Ba3NbSn2O9 [P-3m1]; PBEsol; density of states within about 0.4 eV of the Fermi energy: 0.210 states/eV per atom
Ba₂SrLa₃Ca₆ [I4mm], (110) biaxial strain, ε∥ = +3%, ε⊥ = 0; r2SCAN; density of states within about 0.4 eV of the Fermi energy: 1.472 states/eV per atom; energy difference ΔE with respect to the unstrained lattice: 8.474 meV per atom; mean biaxial stress (tension positive): 0.934 GPa